crystal & symmetry & system & method & result & expt. \\
\hline
BaCN2 & R3m, no. 160 & - & r2SCAN & energy of formation -0.90 eV per atom & BaCN2 (phase not stated): formation enthalpy -63.6 kcal/mol (298 K) \\
orthorhombic CuSe2 & - & - & r2SCAN & density 6.27 g/cm³; energy above competing phases -7 meV/atom; cohesive energy 3.12 eV/atom; states at Fermi level 0.47 per eV per atom & - \\
gamma-SnF2 & P41212 & - & r2SCAN with spin-orbit coupling & spin splitting at the valence edge in r2SCAN 0.000 meV; Rashba coefficient of the valence edge in r2SCAN 0.01 eV Å; spin splitting at the conduction edge in r2SCAN 0.000 meV; valley splitting of the valence edge in r2SCAN 0.000 meV & - \\
N3Sc4Sn & P3m1, no. 156 & - & r2SCAN & net moment 0.00 μB per atom & - \\
Cd(SCN)2 & Pm & - & r2SCAN & computed band gap 2.95 eV & - \\
KTlC4 & P-3m1 & - & r2SCAN+rVV10 & computed band gap 0.00 eV & - \\
GeHfSe & P4/nmm, no. 129 & - & PBEsol & phonon-limited resistivity at 300 K along the best direction 13.87 μΩ cm; ratio of the highest to the lowest resistivity by direction 6.27; phonon-limited resistivity at 77 K by Ziman's formula 2.73 μΩ cm; rise of the phonon-limited resistivity with temperature at 300 K 0.37 % per K; Drude lifetime of the electrons at 300 K 27.8 fs; plasma energy in PBEsol 3.02 eV & - \\
BaCl6Se & R-3m, no. 166 & - & r2SCAN+rVV10 & energy of formation -1.40 eV per atom & - \\
CuLi2O4Ta & C2/m, no. 12 & - & r2SCAN & density 6.44 g/cm³; energy above competing phases 32 meV/atom; cohesive energy 5.62 eV/atom & - \\
GaSnSr & P6_3mc, no. 186 & - & PBE & net moment 0.00 μB per atom & - \\
AsGa2InTe3 & Cm, no. 8 & temperature: 300, bands: hse06, carriers: holes, doping: 19 & r2SCAN's bands fitted to HSE06's (with spin-orbit coupling) & band gap of the bands used, in HSE06 with spin-orbit coupling 1.26 eV & - \\
AsBO3 & P2_1, no. 4 & - & HSE06 & computed band gap 5.64 eV & - \\